Simulation summary

compound, space group, method, remark, bulk modulus [GPa]
F6InNaRb2, "I4/m, tetragonal", r²SCAN, doubtful, 44
InB3P3Sb, R3m, PET-OMAD-S (machine-learned potential), -, 104
RbBe4As3, P4/mmm, PBEsol, -, 49
BaMgO8S2, "R-3, rhombohedral", PBEsol, -, 55
TiRuIrIn, F-43m, PBEsol, -, 227
K4SSe, "R-3m, rhombohedral", PET-OMAD-S (machine-learned potential), -, 18
SrLaAg2Si2, P-3m1, PBEsol, -, 67
InNiPdZn, "F-43m, cubic", HSE06, -, 137
GaLaSe2, "P21, monoclinic", r²SCAN, -, 54
AuGaHf, "F-43m, cubic", PBEsol, -, 137
Al5Co, "P4/mmm, tetragonal", PBEsol, -, 103
AgIn2AsS2, I-4m2, PET-MAD-S 1.6 (machine-learned potential), -, 54
SnZnZr6, "Pm-3, cubic", PET-OMat-S (machine-learned potential), -, 94
HfO8SiSn2, "Imm2, orthorhombic", PET-MAD-S 1.6 (machine-learned potential), -, 223
O9Si4Sr, "C2, monoclinic", PBEsol, -, 149
platinum digermanide, "Fm-3m, cubic", HSE06, -, 132